DFT results

formula	space group	case	functional	remark	result	experiment
BaSrF4	R-3m	(11-20) surface, 4.3 Å film	DFT-PBE	-	ionization energy 6.90 eV	-
ordered CdTe₀.₅S₀.₅	P4̄m2, No. 115	-	Stillinger-Weber (force field)	-	volume 29.1 Å³/atom	-
Ca2PdCd	Amm2	(010) surface, 6.2 Å film	DFT-PBE	-	surface energy 0.63 J/m2	-
elemental tin	Fm3̄m, No. 225	(111) facet, 8.2 Å thick	DFT-PBEsol	-	work function 3.72 eV	Sn (phase not stated): work function = 4.42 eV (polycrystal, not well substantiated, contact potential difference)
double perovskite Ba₂CaO₆Os	-	-	DFT-PBEsol	-	density of states within about 0.4 eV of the Fermi level 0.441 states/eV per atom; spin polarisation near the Fermi level 41.12 %; largest spin moment on one atom 0.925 μB	-
Hf2TiVN4	Cmmm	Zr substituting for Hf, 25% Zr	DFT-PBEsol	-	density of states within about 0.4 eV of the Fermi level 0.443 states/eV per atom; spin polarisation near the Fermi level 4.58 %; net spin moment of the cell 1.783 μB; largest spin moment on one atom 1.108 μB	-
MoNbSe₈W₂	P3m1, No. 156	In replacing W (site 2 of 2), 1 out of 8	DFT-r2SCAN	-	density of states within about 0.4 eV of the Fermi level 0.343 states/eV per atom	-
PtS₂Se₂Sn	P3m1, No. 156	vanadium replacing Sn, 1 out of 4	PBE+D3(BJ)	-	lattice constant a 3.681 Å; lattice constant c 10.88 Å; mean distance from the doped site to its 6 nearest neighbours 2.465 Å; change in volume per atom -2.720 %	-
rubidium graphite	P6/mmm, No. 191	(101̄0) facet, 8.6 Å thick	PET-OMat-S (machine-learned potential)	-	surface energy 2.47 J/m2	-
rock-salt BaS	Fm-3m	(110) surface, 11.2 Å film	DFT-PBEsol	-	ionization energy 3.73 eV	BaS (cubic, Fm-3m): ionisation energy = 4.9 eV (298 K, photoelectric threshold)
BaPSe3	P21/c	(010) surface, 8.1 Å film	PW91	-	electron affinity 4.32 eV	-
ordered NiGe₀.₅Si₀.₅	P2₁/m, No. 11	-	DFT-PBE	-	volume 13.0 Å³/atom	-
tetragonal diplatinum silicide	-	Sb replacing Si, 1 out of 8	DFT-PBEsol	-	substitution energy 2.15 eV	-
zinc-blende gallium monophosphide	F4̄3m, No. 216	(110) facet, 7.7 Å thick	HSE06@PBE	-	electron affinity 3.93 eV	electron affinity = 3.45 eV (single crystal, (110) face, cleaved surface, approximate preliminary value, photoemission)
cobalt metal	-	(001) surface slab, approximately 10 Å thick, with Pt on the outermost Co sites	DFT (LDA)	doubtful	density of states within about 0.2 eV of the Fermi level 1.211 states/eV per atom; spin polarisation near the Fermi level -59.36 %; largest spin moment on one atom 1.734 μB	-
NbMoS4	P-6m2	N substituting for S (next to 3 Nb), under +3% of biaxial strain in the (0001) plane, 25% N	PBE+D3(BJ)	-	lattice constant a 3.323 Å; lattice constant c 10.95 Å; mean distance from the doped site to its 3 nearest neighbours 2.084 Å; change in volume per atom -7.899 %	-
MnV	Pm3̄m, No. 221	Ag replacing vanadium, 1 out of 16	DFT (LDA)	-	density of states within about 0.4 eV of the Fermi level 0.674 states/eV per atom	-
ZrSSe	-	neutral S vacancy (site 2 of 3) in a sheet, 24-atom cell, from the pure elements	MACE-MPA-0 (machine-learned potential)	-	formation energy 2.28 eV	-
Ru2IrNiSi8	P2/m	-	DFT-r2SCAN	-	volume 14.5 Å³/atom	-
marcasite-type copper diselenide	-	(100) facet, 12.7 Å thick	PET-MAD-S 1.6 (machine-learned potential)	-	surface energy 0.42 J/m2	-
dilithium metasilicate	Cmc2₁, No. 36	(110) facet, 9.3 Å thick	DFT-PBEsol	-	ionization energy 5.82 eV	-
Ga2AlPAs2	Cm	-	SevenNet-l3i5 (machine-learned potential)	-	volume 22.6 Å³/atom	-
sphalerite (zinc monosulfide)	-	neutral interstitial O, 32-atom host supercell	DFT-PBEsol	-	largest shift of a host atom 0.602 Å	-
MgZnBr4	C2/m	sheet, 1 layer	DFT (LDA)	-	ionization energy 7.40 eV	-
GeNiPtSi	P4mm, No. 99	(110) facet, 4.7 Å thick	PET-OMat-S (machine-learned potential)	-	surface energy 0.66 J/m2	-
CoPI	Pca21	-	rev-vdW-DF2	-	formation energy -0.18 eV/atom	-
ordered ZnS₀.₅Te₀.₅	R3m, No. 160	(112̄0) facet, 4.1 Å thick	PBE+D3	-	ionization energy 5.69 eV	-
In2SbBi	P4mm	sheet, 2 layers	rVV10	doubtful	density of states within about 0.2 eV of the Fermi level 0.294 states/eV per atom	-
Ga₂Ge₂O₇	C2/c, No. 15	(001) facet, 9.3 Å thick	DFT (LDA)	-	electron affinity 4.98 eV	-
Bi₂GeO₇Sn	Imma, No. 74	-	DFT-PBE	-	formation energy -1.45 eV/atom	-
AuCu	-	(110) surface slab, ~10 Å thick	DFT-PBE	doubtful	density of states within about 0.2 eV of the Fermi level 0.298 states/eV per atom	-
Nb₂Si₈TaZr	C222, No. 21	neutral vacant Nb site, 36-atom host supercell	DFT-PBE	-	mean outward shift of the defect site's first shell of neighbours -0.039 Å; largest shift of a host atom 0.195 Å	-